{"compound": "In2S2Se", "space_group": "R-3m", "method": "SG4", "hole mass (harmonic mean over directions) [m_e]": 0.865}
{"compound": "NaScH4", "space_group": "Cmcm", "method": "GGA-PBEsol", "remark": "doubtful", "hole mass (harmonic mean over directions) [m_e]": 1.173}
{"compound": "SnSb4Se7", "space_group": "P-3m1", "method": "TASK", "hole mass (harmonic mean over directions) [m_e]": 0.265}
{"compound": "SiGeBi2Se6", "space_group": "P31m", "method": "rVV10", "hole mass (harmonic mean over directions) [m_e]": 0.277, "shear modulus (Hill average) [GPa]": 13.05, "Young's modulus (Hill average) [GPa]": 33.96, "highest zone-centre vibration of the computed cell [cm⁻¹]": 411.6, "energy of mixing from SiBiSe3 and GeBiSe3 in the P-31m structure [meV/atom]": -0.562, "Poisson's ratio (Hill average)": 0.301}
{"compound": "GaScSe2O6F2", "space_group": "Pm", "method": "r2SCAN+D3(BJ)-ATM", "remark": "doubtful", "hole mass (harmonic mean over directions) [m_e]": 2.237}
{"compound": "Ca4As2HBr", "space_group": "R-3m", "method": "r²SCAN", "hole mass (harmonic mean over directions) [m_e]": 0.778}
{"compound": "SiGeN2", "space_group": "Pmn21", "method": "vdW-DF2", "hole mass (harmonic mean over directions) [m_e]": 0.361, "shear modulus (Hill average) [GPa]": 65.23, "Young's modulus (Hill average) [GPa]": 163.6, "highest zone-centre vibration of the computed cell [cm⁻¹]": 910.8, "energy of mixing from SiN and GeN in the Pnnm structure [meV/atom]": -12.42, "Poisson's ratio (Hill average)": 0.254}
{"compound": "BiGaCo2Nb2", "space_group": "I-42d", "method": "r²SCAN", "remark": "doubtful", "hole mass (harmonic mean over directions) [m_e]": 0.805}
{"compound": "HgMg3Se4", "space_group": "P-43m", "method": "DFT-LDA", "hole mass (harmonic mean over directions) [m_e]": 0.348, "shear modulus (Hill average) [GPa]": 15.26, "Young's modulus (Hill average) [GPa]": 41.71, "elastic constant C11 [GPa]": 63.54, "elastic constant C12 [GPa]": 46.44}
{"compound": "Al2SiGeTe6", "space_group": "Cm", "method": "optB86b-vdW", "hole mass (harmonic mean over directions) [m_e]": 0.360}
{"compound": "Ge3STe2", "space_group": "Cm", "method": "GGA-PBEsol", "hole mass (harmonic mean over directions) [m_e]": 0.082, "shear modulus (Hill average) [GPa]": 30.11, "Young's modulus (Hill average) [GPa]": 73.62, "Poisson's ratio (Hill average)": 0.223, "longitudinal speed of sound in a polycrystal [km/s]": 3.800}
{"compound": "YCuTe2", "space_group": "I-42d", "method": "HISS", "remark": "doubtful", "hole mass (harmonic mean over directions) [m_e]": 2.423}
{"compound": "BaGaAlSe4", "space_group": "P4/nbm", "method": "GGA-PBEsol", "hole mass (harmonic mean over directions) [m_e]": 0.583, "shear modulus (Hill average) [GPa]": 16.66, "Young's modulus (Hill average) [GPa]": 42.25, "elastic constant C11 [GPa]": 49.79, "elastic constant C12 [GPa]": 16.91, "elastic constant C13 [GPa]": 16.45}
{"compound": "KIF6", "space_group": "R-3", "method": "r2SCAN+D3(BJ)-ATM", "hole mass (harmonic mean over directions) [m_e]": 4.062}
{"compound": "Mg2Rb2PSb", "space_group": "P4mm", "method": "AM05", "remark": "doubtful", "hole mass (harmonic mean over directions) [m_e]": 0.539}
{"compound": "Al3P2As", "space_group": "C222", "method": "LDA+SOC", "hole mass (harmonic mean over directions) [m_e]": 0.297}